Computed values

At the LAK on r2SCAN geometries level, a Zn atom (neighbours O at 1.87 and 1.98 Å; nearest metal Ga at 2.96 Å; 1.67 Å from the defect) with the most spin in its sphere at an O vacancy (charge +1; the missing O was bonded to 2 In, 1 Ga and 1 Zn; nearest metals Zn at 1.7 Å, Ga at 1.9 Å, In at 2.3 Å, In at 2.7 Å and Zn at 3.8 Å) in a-InGaZnO<sub>4</sub> (low density, 5.53 g/cc) (remark: not checked against measurements; a learned potential made the glass; the isotropic part lacks core polarization; this form is never the stable one in HSE06) shows an A<sub>iso</sub>(⁶⁷Zn) of 440 MHz, a ⁶⁷Zn HFC tensor principal value of least magnitude of 429 MHz, a principal ⁶⁷Zn HFCC (middle in magnitude) of 429 MHz and a largest-magnitude principal value of the ⁶⁷Zn hyperfine tensor of 462 MHz.